Crystal; Symmetry; Case; Method; Remark; Electron work function [eV]
InGaSeTe; -; substitutional Mg impurity at the In site (MgIn) in a sheet, 1 in 9; r2SCAN+rVV10; doubtful; 5.29
BaIn₄Sb₂(010); C2/m; 12.7 Å film; HISS; -; 3.92
Ta₄WC₅; -; (100) thin film, about 14 Å thick ({211} on the underlying cubic axes); r2SCAN; -; 4.25
YPtPdIn; F-43m; (110) surface, 4.7 Å film; HSEsol; -; 3.34
CrB-type VB(100); Cmcm; 6.0 Å film; r2SCAN; -; 4.22
Ni₅As₂(010); Ibam; 11.2 Å film; HSE12s; -; 4.54
Ca₂Zn₃(100); P4/mbm; 10.6 Å film; r2SCAN; -; 2.57
IrRhNi₂(100); I-4m2; 7.2 Å film; r2SCAN+rVV10; -; 5.27